Ag6Co5Cu (P3m1), -1.2% biaxial strain in the (10-10) plane / GGA-PBE / magnetic moment: 0.7 μB/atom
BrMn2P (Cm) / GGA-PBEsol / magnetic moment: 0.0 μB/atom
RuSi2Sn4V8 (I-42m) / GGA-PBE / magnetic moment: 0.0 μB/atom
C3Mn2Ti5 (R-3m) / GGA-PBE / magnetic moment: 0.0 μB/atom
O6RuSr2Ti (I4/m), +1.6% biaxial strain in the (001) plane, other dimensions held / AM05 / magnetic moment: 0.2 μB/atom
CdMnTe2 (Cm), +1.5% uniaxial strain along [010] / HSE03 / magnetic moment: 0.0 μB/atom
CuCd2ZnO4 (P3m1) / GGA-PBEsol / magnetic moment: 0.1 μB/atom
CaFe4Ti (F-43m) / GGA-PBEsol (remark: doubtful) / magnetic moment: 0.9 μB/atom
BaCo2As2O8 (R-3) / r²SCAN / magnetic moment: 0.5 μB/atom
O4TiV (I-4m2), started as I-4m2 / GGA-PBE / magnetic moment: 0.2 μB/atom
Ba2O6RuTi (Fm-3m), started as Fm-3m / GGA-PBEsol / magnetic moment: 0.2 μB/atom
Ba2CuTeO6 (I4/mmm), +3% biaxial strain in the (110) plane / GGA-PBEsol / magnetic moment: 0.1 μB/atom